Calculated properties

When Ta3W2Mo3 (Imm2) (+0.5% biaxial strain in the (010) plane) is calculated with DFT (r2SCAN), the longest distance from W to its first shell of neighbours is 3.218 Å and the strain normal to the (010) plane is -0.514 %.